Task: estimate the r²SCAN result for triclinic C₇H₆ClNO₂ in P1̄ (under 4.5 GPa).
Answer: electron effective mass m* 4.03 m₀

Q: What does CHGNet 0.3.0 (machine-learned potential) give for rhombohedral LiCoSi₂O₆ in R3 (remark: without LO-TO splitting)?
A: The highest phonon wavenumber at q = 0 (without LO–TO splitting) is 757 cm⁻¹.

Task: estimate the GGA-PBEsol result for MnNiGa2 in P4/mmm (on the lattice of MnPdGa2).
Answer: mL (most magnetic element) 0.019 Bohr magnetons

Task: estimate the PBEsol+DMFT result for Pd3In in Pm-3m.
Answer: largest persistent d-electron local moment in the paramagnet 0.032 Bohr magnetons, largest unscreened (instantaneous) d-shell local moment 0.672 Bohr magnetons and mass enhancement m*/m 1.052